Formula & Space group & Case & Functional & DMFT magnetic-ion character of the band-edge states (lesser of the two edge values, 0 if there is no gap or a broad band defines it) [%] \\
\hline
GaCr$_2$VN$_2$ & P$\bar{6}$m2, hexagonal & double counting: fixed, bands: r2scan, kelvin: 600 & r2SCAN+DMFT at 600 K with a fixed double counting & 0.00 \\